| formula | system | theory | remark | result |
|---|---|---|---|---|
| baddeleyite-type hafnium(IV) oxide | F_i defect, defect charge -1, conc. 1E20 cm-3, w/o free-carrier scattering, directional avg. | PBEsol (partly with r2SCAN force constants) + T-matrix and Boltzmann transport | the same calculation in r2SCAN missed its lab check on dopants that give free carriers; the defect's scattering is probably a little low; the host's anharmonic force constants fit less well than usual | lattice thermal conductivity at 300 K (free paths limited by boundaries to 20 nm) 4.64 W/(m K); lattice thermal conductivity at 300 K (free paths limited by boundaries to 100 nm) 6.90 W/(m K); lattice thermal conductivity at 300 K (free paths limited by boundaries to 1000 nm) 9.44 W/(m K) |
| δ-ZnCl2(100) | ligand transfer Cl* + Zn(C2H5)2 → C2H5* + ZnCl(C2H5), which hands C2H5 to a top Zn atom (originally bonded to 4 Cl), 1.82 nm² cell | transition-state theory on HSE06-D3(BJ)//r2SCAN+rVV10 | r2SCAN+rVV10 missed its lab check on barriers; a lower path may exist; the products lie above the transition state; the saddle may be that of another motion | log10 of the rate constant of crossing the barrier in s⁻¹ (from the adsorbed state, 150 °C) 2.7; log10 of the rate constant of crossing the barrier in s⁻¹ (from the adsorbed state, 250 °C) 4.5; log10 of the rate constant of crossing the barrier in s⁻¹ (from the adsorbed state, 350 °C) 5.7 |